Computed values

SrUSn2S6 [#146] by r²SCAN+rVV10 shifted to the HSE06 gap => theoretical absorption threshold measured from the band-gap energy 0.20 eV, threshold energy for direct absorption of 10 per micrometer 1.80 eV, absorption coefficient at 589 nm from direct transitions 35 per μm, theoretical maximum power conversion efficiency of a 0.5 μm thick solar cell from direct absorption 26.5 %
Na3Ba3Bi2As [#189] by r²SCAN+rVV10 shifted to the HSE06 gap => theoretical absorption threshold measured from the band-gap energy 0.36 eV, threshold energy for direct absorption of 10 per micrometer 1.76 eV, absorption coefficient at 589 nm from direct transitions 19 per μm, theoretical maximum power conversion efficiency of a 0.5 μm thick solar cell from direct absorption 20.9 %
CrV(P2O7)2 [#1] by r²SCAN+U shifted to the HSE06 gap => theoretical absorption threshold measured from the band-gap energy 0.19 eV, threshold energy for direct absorption of 10 per micrometer 2.08 eV, absorption coefficient at 589 nm from direct transitions 15 per μm, theoretical maximum power conversion efficiency of a 0.5 μm thick solar cell from direct absorption 22.7 %
Pb2CoPuO6 [#12] by r²SCAN+U shifted to the HSE06 gap => theoretical absorption threshold measured from the band-gap energy 0.27 eV, threshold energy for direct absorption of 10 per micrometer 2.64 eV, absorption coefficient at 589 nm from direct transitions 3.8 per μm, theoretical maximum power conversion efficiency of a 0.5 μm thick solar cell from direct absorption 18.6 %
CsRbSe3 [#36] by r²SCAN+rVV10 shifted to the HSE06 gap => theoretical absorption threshold measured from the band-gap energy 0.13 eV, threshold energy for direct absorption of 10 per micrometer 2.47 eV, absorption coefficient at 589 nm from direct transitions 4.6 per μm, theoretical maximum power conversion efficiency of a 0.5 μm thick solar cell from direct absorption 23.8 %
Ti2TeSe6 [C2/m] by r²SCAN+rVV10 shifted to the HSE06 gap => theoretical absorption threshold measured from the band-gap energy 0.39 eV, threshold energy for direct absorption of 10 per micrometer 1.12 eV, absorption coefficient at 589 nm from direct transitions 35 per μm, theoretical maximum power conversion efficiency of a 0.5 μm thick solar cell from direct absorption 8.5 %
USnTe4 [#36] by r²SCAN+rVV10 shifted to the HSE06 gap => theoretical absorption threshold measured from the band-gap energy 0.31 eV, threshold energy for direct absorption of 10 per micrometer 1.31 eV, absorption coefficient at 589 nm from direct transitions 22 per μm, theoretical maximum power conversion efficiency of a 0.5 μm thick solar cell from direct absorption 22.0 %
Tl3ScPu2S6 [#12] by r²SCAN+rVV10 shifted to the HSE06 gap => theoretical absorption threshold measured from the band-gap energy 0.00 eV, threshold energy for direct absorption of 10 per micrometer 3.05 eV, absorption coefficient at 589 nm from direct transitions 0.00 per μm, theoretical maximum power conversion efficiency of a 0.5 μm thick solar cell from direct absorption 17.2 %
Mg4W2O9 [#15] by r²SCAN+U shifted to the HSE06 gap => theoretical absorption threshold measured from the band-gap energy 0.35 eV, threshold energy for direct absorption of 10 per micrometer 4.74 eV, absorption coefficient at 589 nm from direct transitions 5.7 per μm, theoretical maximum power conversion efficiency of a 0.5 μm thick solar cell from direct absorption 16.8 %
Sn2SeS3 [#166] by r²SCAN+rVV10 shifted to the HSE06 gap => theoretical absorption threshold measured from the band-gap energy 0.71 eV, threshold energy for direct absorption of 10 per micrometer 3.36 eV, absorption coefficient at 589 nm from direct transitions 0.48 per μm, theoretical maximum power conversion efficiency of a 0.5 μm thick solar cell from direct absorption 13.0 %
Sr2Ac3PaN6 [#12] by r²SCAN shifted to the HSE06 gap => theoretical absorption threshold measured from the band-gap energy 0.31 eV, threshold energy for direct absorption of 10 per micrometer 2.45 eV, absorption coefficient at 589 nm from direct transitions 8.7 per μm, theoretical maximum power conversion efficiency of a 0.5 μm thick solar cell from direct absorption 22.6 %
Rb2BaSnTe4 [#121] by r²SCAN+rVV10 shifted to the HSE06 gap => theoretical absorption threshold measured from the band-gap energy 0.61 eV, threshold energy for direct absorption of 10 per micrometer 2.56 eV, absorption coefficient at 589 nm from direct transitions 0.13 per μm, theoretical maximum power conversion efficiency of a 0.5 μm thick solar cell from direct absorption 12.4 %
Ba2VO4 [Pnma] by r²SCAN+U shifted to the HSE06 gap => theoretical absorption threshold measured from the band-gap energy 0.07 eV, threshold energy for direct absorption of 10 per micrometer 5.97 eV, absorption coefficient at 589 nm from direct transitions 0.00 per μm, theoretical maximum power conversion efficiency of a 0.5 μm thick solar cell from direct absorption 7.6 %
La3AmO7 [Cmcm] by r²SCAN shifted to the HSE06 gap => theoretical absorption threshold measured from the band-gap energy 0.24 eV, threshold energy for direct absorption of 10 per micrometer 4.07 eV, absorption coefficient at 589 nm from direct transitions 0.00 per μm, theoretical maximum power conversion efficiency of a 0.5 μm thick solar cell from direct absorption 7.4 %
Cs3AcO3 [#74] by r²SCAN+rVV10 shifted to the HSE06 gap => theoretical absorption threshold measured from the band-gap energy 1.19 eV, threshold energy for direct absorption of 10 per micrometer 4.33 eV, absorption coefficient at 589 nm from direct transitions 0.00 per μm, theoretical maximum power conversion efficiency of a 0.5 μm thick solar cell from direct absorption 1.7 %
Zr2Ni2InSb [#6] by r²SCAN shifted to the HSE06 gap => theoretical absorption threshold measured from the band-gap energy 0.16 eV, threshold energy for direct absorption of 10 per micrometer 1.19 eV, absorption coefficient at 589 nm from direct transitions 43 per μm, theoretical maximum power conversion efficiency of a 0.5 μm thick solar cell from direct absorption 7.1 %
Na6Po2O [#164] by r²SCAN shifted to the HSE06 gap => theoretical absorption threshold measured from the band-gap energy 0.25 eV, threshold energy for direct absorption of 10 per micrometer 2.76 eV, absorption coefficient at 589 nm from direct transitions 5.4 per μm, theoretical maximum power conversion efficiency of a 0.5 μm thick solar cell from direct absorption 24.1 %
Rb2Ce2S5 [#64] by r²SCAN+rVV10 shifted to the HSE06 gap => theoretical absorption threshold measured from the band-gap energy 0.00 eV, threshold energy for direct absorption of 10 per micrometer 1.63 eV, absorption coefficient at 589 nm from direct transitions 33 per μm, theoretical maximum power conversion efficiency of a 0.5 μm thick solar cell from direct absorption 32.4 %
Rb2Y2NpSe6 [#12] by r²SCAN+rVV10 shifted to the HSE06 gap => theoretical absorption threshold measured from the band-gap energy 0.29 eV, threshold energy for direct absorption of 10 per micrometer 3.17 eV, absorption coefficient at 589 nm from direct transitions 0.00 per μm, theoretical maximum power conversion efficiency of a 0.5 μm thick solar cell from direct absorption 7.1 %
CrTiIrO6 [#102] by r²SCAN+U shifted to the HSE06 gap => theoretical absorption threshold measured from the band-gap energy 0.11 eV, threshold energy for direct absorption of 10 per micrometer 1.03 eV, absorption coefficient at 589 nm from direct transitions 43 per μm, theoretical maximum power conversion efficiency of a 0.5 μm thick solar cell from direct absorption 26.0 %
Cs3CuHf2Te10 [P-1] by r²SCAN+rVV10 shifted to the HSE06 gap => theoretical absorption threshold measured from the band-gap energy 0.07 eV, threshold energy for direct absorption of 10 per micrometer 1.90 eV, absorption coefficient at 589 nm from direct transitions 16 per μm, theoretical maximum power conversion efficiency of a 0.5 μm thick solar cell from direct absorption 25.3 %
Ge2SiAs3 [#12] by r²SCAN+rVV10 shifted to the HSE06 gap => theoretical absorption threshold measured from the band-gap energy 0.46 eV, threshold energy for direct absorption of 10 per micrometer 2.31 eV, absorption coefficient at 589 nm from direct transitions 5.1 per μm, theoretical maximum power conversion efficiency of a 0.5 μm thick solar cell from direct absorption 19.9 %
Na2AuSb [#63] by r²SCAN+rVV10 shifted to the HSE06 gap => theoretical absorption threshold measured from the band-gap energy 0.36 eV, threshold energy for direct absorption of 10 per micrometer 1.13 eV, absorption coefficient at 589 nm from direct transitions 34 per μm, theoretical maximum power conversion efficiency of a 0.5 μm thick solar cell from direct absorption 18.2 %
SrCa4Cu2N4 [#130] by r²SCAN shifted to the HSE06 gap => theoretical absorption threshold measured from the band-gap energy 0.18 eV, threshold energy for direct absorption of 10 per micrometer 2.47 eV, absorption coefficient at 589 nm from direct transitions 4.1 per μm, theoretical maximum power conversion efficiency of a 0.5 μm thick solar cell from direct absorption 27.8 %